the gas-phase dissociation W(NtBu)2(NMe2) → W(NtBu)2 + NMe2 | PBE0-D3(BJ)//ωB97X-D3(BJ) (remark: not checked against measurements) | bond dissociation energy at 0 K 3.90 eV
CH₂CHCH₂/CoSi₂(111) (Si-terminated, Si precoverage 16.1 nm⁻²), simulation cell of 1.12 nm² in the surface plane | r²SCAN+rVV10//rev-vdW-DF2 (remark: the same calculation in rev-vdW-DF2 missed its lab check on clean surfaces) | formation energy (against CH4(g) and H2(g)) 2.06 eV | change in adsorption energy from the clean surface (positive if weaker) -0.42 eV
wurtzite AlN (P6₃mc), H interstitial (Hᵢ), charge +1, atom: Al with 4 N at 1.83 to 2.09 Å and 3 Al at 2.59 Å, 2.0 Å from the defect | PBEsol ΔSCF on r²SCAN geometries (remark: such values missed their lab check, which had only other elements) | core-level Al 2p binding-energy shift (relative to the perfect crystal) 0.89 eV
monoclinic InGaZnO₄ (P2/m), Sn–H defect pair (Sn_Ga–Hᵢ), ordered cations, spin moment of 1 μB in the +1 charge state and 0 μB in the 0 charge state, with the +1 state in a metastable geometry | HSE (remark: one charge is never the lowest (negative U); the pair isn't bound at some charges; one vibration describes it poorly; such values missed their lab check) | Huang Rhys factor (charge +1, from the geometry of charge 0) 39 | effective phonon energy (charge +1, along the +1/0 configuration coordinate) 24 meV | Huang Rhys factor (charge 0, from the geometry of charge +1) 44 | effective phonon energy (charge 0, along the +1/0 configuration coordinate) 34 meV
clean (110) surface of tungsten, reaction Mo(cht)(CO)3 → Mo(cht)(CO)2* + CO* (Mo(cht)(CO)3 = tricarbonyl(cycloheptatriene)molybdenum) at a full inhibitor layer of acetic acid (bound by AcOH → C2H3O2* + ½ H2; 7.4 per nm²), surface cell area 1.48 nm², p = 10 Pa | transition-state theory on r²SCAN+rVV10 (remark: not checked against measurements; from a constrained structure, not a true saddle; the final products' energy is unknown; with estimated vibrations) | log10 of the net rate per site in s⁻¹, ignoring competing reactions (150 °C) -75.3 | log10 of the net rate per site in s⁻¹, ignoring competing reactions (250 °C) -61.8 | log10 of the net rate per site in s⁻¹, ignoring competing reactions (350 °C) -52.5
amorphous Al₂O₃ surface with an OH density of 7.2 nm⁻², reaction [C2H5O]* + Ru(tmm)(CO)3 → [C2H5O]Ru(tmm)(CO)2* + CO (Ru(tmm)(CO)3 = tricarbonyl(trimethylenemethane)ruthenium) at a full inhibitor layer of ethanol (bound by EtOH + OH* → C2H5O* + H2O; 5.4 per nm²), lateral cell area: 1.11 nm² | ωB97M-V//r²SCAN+rVV10 (remark: not checked against measurements; one patch of a glass that a learned potential made; the slab has a lower form) | transition-state energy (relative to the separated reactants) 1.30 eV | activation barrier (from the adsorbed state) 1.95 eV | reaction energy (from the separated reactants to the adsorbed products) 1.07 eV | reaction energy (from the separated reactants to the separated products) 1.08 eV
gaseous Co(C13H15)2 (C13H15 has SMILES CC(C)(C)[c-]1ccc2ccccc21), from the crystal with space group P21/c, 2 formula units per primitive cell | r²SCAN on an unrelaxed geometry taken from a crystal | energy of the S = 3/2 state relative to the S = 1/2 state 103 kJ/mol | energy of the S = 5/2 state relative to the S = 1/2 state 404 kJ/mol
CrB-type CaSi | r²SCAN + spin-orbit coupling (remark: not checked against measurements) | ballistic conductance per area (across the (111) plane) 0.272 ×10¹⁵ S/m² | ballistic conductance per area (mean over all planes) 0.242 ×10¹⁵ S/m²